Simulation summary

Within HSE06 hybrid DFT, ordered In1.5Al0.5O3 (space group R-3) is found to have a formation enthalpy of -1.99 eV per atom.

Within r²SCAN+rVV10, CdAs4 (space group P21/c) is found to have a formation enthalpy of -0.07 eV per atom.

Zr3ZnGa3 (001) (space group C2/m) was studied in r2SCAN meta-GGA, where its workfunction equals 4.66 eV.

Within r2SCAN meta-GGA, a neutral Se vacancy in Zn4Se3S (space group R3m) is found to have a ΔM_tot per vacancy of 0.00 Bohr magnetons.

ScSi3 (space group Cmcm) was studied in r2SCAN meta-GGA, where its mean E_vac for a set of vacancies equals 1.71 eV.

Ag2CdSnTe2Se2 (space group Fmm2) was studied in r²SCAN+rVV10, where its bulk modulus B equals 47 GPa.

MoCr47C48 (space group P-62m) was studied in r2SCAN meta-GGA (remark: metallic, and in good metals electrons carry most of the heat), where its Debye sound velocity equals 6.89 km s⁻¹, its maximum sound velocity over all directions equals 11.41 km s⁻¹, its minimum sound velocity over all directions equals 5.72 km s⁻¹, its polycrystalline acoustic impedance equals 67.9 MRayl and its Cahill's glass limit of the phonon thermal conductivity at 300 K equals 1.82 W m⁻¹ K⁻¹.

Ti7Te (space group Fm-3m) was studied in r2SCAN meta-GGA (remark: the magnetic order is undecided), where its maximum atomic magnetic moment μ_max equals 0.49 Bohr magnetons, its magnetisation μ0M equals 0.00 T, its spin polarization ratio at the Fermi energy (absolute value) equals 0.00 % and its energy of the lowest non-ferromagnetic order relative to the ferromagnetic state equals -5 meV per magnetic atom.

SrZr7VO16 (space group P1) was studied in r²SCAN0 (remark: the magnetic order is undecided), where its total magnetic moment per atom equals 0.12 μB/atom.

Ag2HgSnTe4 (101) (space group I-4) (another termination) was studied in r²SCAN+rVV10, where its E_surf equals 0.37 J m⁻².

Ge7MoTe16 (space group C2) was studied in r²SCANh, where its total magnetic moment per atom equals 0.00 μB/atom.

TmPt3Ga2 (10-12) (space group P6_3/mmc) was studied in r2SCAN meta-GGA, where its workfunction equals 3.79 eV.